Computed values

When wurtzite Zn0.67Mg0.33O with S on 2.08% of the anion sites (stress-free, one quasi-random Zn32Mg16O47S cell) is calculated with r2SCAN+rVV10, the average volume per cation is 23.67 Å³, the c/a is 1.592 and the average internal parameter u is 0.3832. When wurtzite-type AlN with beryllium substituted on 16.7% and tin on 16.7% of the cation sites (σ = 0, single SQS configuration, Al32Be8Sn8N48) is calculated with r2SCAN+rVV10, the average volume per cation is 21.28 Å³, the c/a is 1.605 and the average internal parameter u is 0.3809. When polar Pca2₁ orthorhombic HfO2 ((111)-oriented film under 0% epitaxial (biaxial) strain, coherent switching by the shift-across (SA) path through Pbcm) is calculated with r2SCAN+rVV10, the V‡ per cation site is 32.48 Å³ and the theoretical band gap (at the transition state) is 4.88 eV. When Ce-doped antipolar orthorhombic ZrO2 (Pbca, 6.25% cation substitution, dopants filling neighboring cation planes one after another, planes normal to the polar-phase b axis) (fully relaxed Zr30Ce2O64 supercell) is calculated with r2SCAN+rVV10, the average volume per cation is 34.11 Å³. We ran r2SCAN+rVV10 on wz-Al0.75Sc0.25N with a cation-site Lu concentration of 8.33% (0 GPa, one Al32Sc12Lu4N48 quasirandom supercell, spatially uniform +P to −P switching through P6_3/mmc) and found that its V‡ per cation site is 22.29 Å³, its saddle-point c/a ratio is 1.278 and its theoretical band gap (at the transition state) is 2.06 eV. We ran r2SCAN+rVV10 on HfO2:Si (6.25 cat%) in the monoclinic P21/c phase (epitaxial constraint: polar phase (001), biaxial strain +1%, orientation of lowest energy for this phase, 1 SQS, Hf30Si2O64) and found that its average volume per cation is 33.89 Å³ and its average in-plane stress (positive = tensile, negative = compressive) is -2.2 GPa. When antipolar orthorhombic (Pbca) ZrO2 with Y on 6.25% of the cation sites, Sc on 6.25% of the cation sites and compensating vacancies on 3.12% of the O sites (stress-free, one quasi-random Zr28Y2Sc2O62 cell) is calculated with r2SCAN+rVV10, the average volume per cation is 33.97 Å³. When wurtzite Zn0.67Mg0.33O with hafnium substituted on 2.08% of cation sites and a compensating cation-vacancy concentration of 2.08% of cation sites (σ = 0, single SQS configuration, Zn30Mg16HfO48) is calculated with r2SCAN+rVV10, the average volume per cation is 23.45 Å³, the c/a is 1.554 and the average internal parameter u is 0.3989. When tetragonal (P42/nmc) Hf0.5Zr0.5O2 with Ca on 6.25% of the cation sites and compensating vacancies on 3.12% of the O sites (clamped to the polar phase's (001) plane at -2% biaxial strain, in its own lowest orientation, one quasi-random Hf15Zr15Ca2O62 cell) is calculated with r2SCAN+rVV10 (remark: the tetragonal cell is distorted, and is tetragonal only on average), the average volume per cation is 33.06 Å³ and the average in-plane stress (positive = tensile, negative = compressive) is -5.2 GPa. When wurtzite-type AlN with calcium substituted on 16.7% and silicon on 16.7% of the cation sites ((0001) film, ε_xx = ε_yy = -2%, single SQS cell (Al32Ca8Si8N48)) is calculated with r2SCAN+rVV10, the average volume per cation is 21.65 Å³, the c/a is 1.651, the average internal parameter u is 0.3775 and the average in-plane stress (positive = tensile, negative = compressive) is -8.0 GPa. When polar orthorhombic (Pca21) ZrO2 with Ti on 18.8% of the cation sites (stress-free, one Zr26Ti6O64 SQS, most favourable unconstrained ferroelectric reversal path identified in a cell of 32 f.u.) is calculated with r2SCAN+rVV10 (remark: the saddle is unconfirmed), the V‡ per cation site is 33.48 Å³ and the theoretical band gap (at the transition state) is 3.42 eV. We ran r2SCAN+rVV10 on calcium-doped Hf0.5Zr0.5O2, monoclinic P21/c polymorph, 3.12% cation-site substitution, 1.56% of O sites vacant as compensation (epitaxial constraint: polar phase (001), biaxial strain +2%, orientation of lowest energy for this phase, 1 SQS, Zr16Hf15CaO63) and found that its average volume per cation is 34.97 Å³ and its average in-plane stress (positive = tensile, negative = compressive) is -0.2 GPa. When polar orthorhombic (Pca21) ZrO2 with Ge on 6.25% of the cation sites ((111) thin film, +2% epitaxial strain, one Zr30Ge2O64 SQS supercell, lowest unconstrained path found for ferroelectric switching of 32 f.u.) is calculated with r2SCAN+rVV10 (remark: the polar phase is strongly distorted), the V‡ per cation site is 34.42 Å³ and the theoretical band gap (at the transition state) is 4.39 eV. When hexagonal wurtzite AlN with a cation-site Be fraction of 4.17% and an anion-site O fraction of 4.17% (stress-free, one Al46Be2N46O2 SQS, most favourable unconstrained ferroelectric reversal path identified in a cell of 48 f.u.) is calculated with r2SCAN+rVV10, the V‡ per cation site is 20.97 Å³, the saddle-point c/a ratio is 1.615 and the theoretical band gap (at the transition state) is 4.36 eV. We ran r2SCAN+rVV10 on polar orthorhombic (Pca21) HfO2 with Ca on 3.12% of the cation sites, compensating vacancies on 1.56% of the O sites and uncompensated vacancies on 1.56% of the O sites (stress-free, one quasi-random Hf31CaO62 cell, lowest unconstrained path found for polarization reversal in 32 formula units) and found that its V‡ per cation site is 32.93 Å³ and its theoretical band gap (at the transition state) is 1.85 eV. We ran r2SCAN+rVV10 on Hf0.5Zr0.5O2 (polar orthorhombic, No. 29) doped with Lu and Ta on 6.25% and 6.25% of the cation sites respectively (stress-free, single Hf14Zr14Lu2Ta2O64 special quasirandom structure, collective polarization reversal through the Pbcm intermediate with oxygen crossing the cation planes) and found that its V‡ per cation site is 32.72 Å³ and its theoretical band gap (at the transition state) is 4.16 eV. We ran r2SCAN+rVV10 on polar orthorhombic (Pca21) Hf0.5Zr0.5O2 with Ti on 9.38% of the cation sites (stress-free, one quasi-random Zr15Hf14Ti3O64 cell) and found that its average volume per cation is 33.18 Å³ and its d_polar, anion average, referenced to fluorite sites is 0.268 Å. We ran r2SCAN+rVV10 on polar orthorhombic (Pca21) ZrO2 with Mg on 3.12% of the cation sites and compensating vacancies on 1.56% of the O sites ((111) film at -1% biaxial strain, one quasi-random Zr31MgO63 cell, uniform polarization reversal through the tetragonal structure) and found that its V‡ per cation site is 33.62 Å³ and its theoretical band gap (at the transition state) is 4.24 eV. When layered hexagonal AlN doped with 8.33 cat% Cr, held flat (σ = 0, single SQS configuration, Al44Cr4N48) is calculated with r2SCAN+rVV10, the average volume per cation is 19.56 Å³, the c/a is 1.246 and the total spin moment of the supercell, FM-initialized is 12 μ_B. We ran r2SCAN+rVV10 on B3 (zinc blende) AlN containing 12.5 at.% substitutional Zn (cation-site basis) and 4.17% compensating V_N (N-site basis) (σ = 0, single SQS configuration, Al42Zn6N46) and found that its average volume per cation is 21.38 Å³. When polar orthorhombic (Pca21) ZrO2 with Ni on 9.38% of the cation sites and compensating vacancies on 4.69% of the O sites (stress-free, one quasi-random Zr29Ni3O61 cell) is calculated with r2SCAN+rVV10, the average volume per cation is 33.59 Å³, the d_polar, anion average, referenced to fluorite sites is 0.214 Å and the total spin moment of the supercell, FM-initialized is 6 μ_B. When ZrO2 (polar orthorhombic Pca2₁) doped with Ca on 3.12% of the cation sublattice and charge-balanced by vacancies on 1.56% of O sites ((001) film, ε_xx = ε_yy = +1%, single SQS cell (Zr31CaO63)) is calculated with r2SCAN+rVV10, the average volume per cation is 34.54 Å³, the d_polar, anion average, referenced to fluorite sites is 0.266 Å and the average in-plane stress (positive = tensile, negative = compressive) is 4.1 GPa. When GaN in the layered hexagonal phase, with the layers constrained to be flat (0% biaxial strain relative to the wurtzite phase's (0001) plane) is calculated with r2SCAN+rVV10, the average volume per cation is 22.08 Å³, the c/a is 1.590 and the average in-plane stress (positive = tensile, negative = compressive) is -19.5 GPa. We ran r2SCAN+rVV10 on HfO2 in the tetragonal P42/nmc structure with Gd replacing 12.5% of the cations, charge-balanced by vacancies on 3.12% of the O sites (epitaxial constraint: polar phase (001), biaxial strain -2%, orientation of lowest energy for this phase, 1 SQS, Hf28Gd4O62) (remark: the tetragonal cell is distorted, and is tetragonal only on average) and found that its average volume per cation is 33.10 Å³ and its average in-plane stress (positive = tensile, negative = compressive) is -6.3 GPa. We ran r2SCAN+rVV10 on beryllium-doped o-HfO2 (Pbcn), dopant content 3.12% of cation sites, compensating oxygen-vacancy content 1.56% of oxygen sites (σ = 0, single SQS configuration, Hf31BeO63) and found that its average volume per cation is 36.33 Å³. When tetragonal (P42/nmc) ZrO2 doped with 3.12 at.% Ce (cation basis) (σ = 0, single SQS configuration, Zr31CeO64) is calculated with r2SCAN+rVV10, the average volume per cation is 33.78 Å³. We ran r2SCAN+rVV10 on Hf0.5Zr0.5O2 in the tetragonal P42/nmc structure with Mg replacing 3.12% of the cations, charge-balanced by vacancies on 1.56% of the O sites (epitaxial constraint: polar phase (111), biaxial strain +1%, orientation of lowest energy for this phase, 1 SQS, Zr16Hf15MgO63) (remark: the tetragonal cell is distorted, and is tetragonal only on average) and found that its average volume per cation is 33.43 Å³ and its average in-plane stress (positive = tensile, negative = compressive) is 0.7 GPa. When (Al, Sc)-codoped Pbcn HfO2 with 3.12% Al and 3.12% Sc on the cation sublattice and 1.56% compensating vacancies on the O sublattice (σ = 0, single SQS configuration, Hf30AlScO63) is calculated with r2SCAN+rVV10, the average volume per cation is 36.15 Å³. When tetragonal (P42/nmc) ZrO2 doped with 6.25 at.% Ti (cation basis) (σ = 0, single SQS configuration, Zr30Ti2O64) is calculated with r2SCAN+rVV10, the average volume per cation is 33.47 Å³. When tetragonal (P42/nmc) HfO2 with Y on 6.25% of the cation sites, Ce on 3.12% of the cation sites and compensating vacancies on 1.56% of the O sites (stress-free, one quasi-random Hf29Y2CeO63 cell) is calculated with r2SCAN+rVV10, the average volume per cation is 33.46 Å³. When polar orthorhombic (Pca21) HfO2 with Ce on 12.5% of the cation sites, with the dopants filling adjacent cation planes in turn, normal to the polar phase's c axis (stress-free, Hf28Ce4O64 cell, uniform polarization reversal through the tetragonal structure) is calculated with r2SCAN+rVV10, the V‡ per cation site is 34.05 Å³ and the theoretical band gap (at the transition state) is 2.49 eV. We ran r2SCAN+rVV10 on wurtzite GaN with Mg on 16.7% of the cation sites and Ta on 8.33% of the cation sites (stress-free, one quasi-random Ga36Mg8Ta4N48 cell) and found that its average volume per cation is 23.53 Å³, its c/a is 1.610 and its average internal parameter u is 0.3790.